First-principles data

tetragonal CoAgAl2 (110) in P4/mmm, no. 123, d_slab = 4.0 Å by DFT (LDA) => net spin moment 0.0 μ_B/atom
α-manganese monotelluride by DFT-PBE (remark: not the ground state) => net spin moment 2.1 μ_B/atom
CdNiSe2 in R3m, (11-20) surface, 4.1 Å film by DFT-r2SCAN => net spin moment 0.3 μ_B/atom
MnI2 in P-3m1, sheet, 2 layers by rev-vdW-DF2 (remark: not the ground state) => net spin moment 1.7 μ_B/atom
hexagonal Ti3Co3Si2Ge in P-6, no. 174 by DFT-PBEsol => net spin moment 0.0 μ_B/atom
PdNi2 in Immm, (100) surface, 5.3 Å film by BLYP => net spin moment 0.6 μ_B/atom
bcc Fe in Im-3m, (001) surface, 17.0 Å film by DFT-r2SCAN => net spin moment 2.7 μ_B/atom
L12 Fe3Pt (111) in Pm-3m, no. 221, d_slab = 6.5 Å by DFT-PBE => net spin moment 2.3 μ_B/atom
tetragonal CoRu (110) in P4/mmm, no. 123, d_slab = 10.8 Å by r2SCAN+rVV10 (remark: doubtful) => net spin moment 1.1 μ_B/atom
IrNi3 in R-3m, (11-20) surface, 5.2 Å film by DFT-PBE => net spin moment 0.5 μ_B/atom
FeMoSi2 in P21, (100) surface, 9.3 Å film by r2SCAN+rVV10 => net spin moment 0.5 μ_B/atom
orthorhombic Fe2PtNi (110) in Pmmm, no. 47, d_slab = 6.4 Å by WC => net spin moment 1.7 μ_B/atom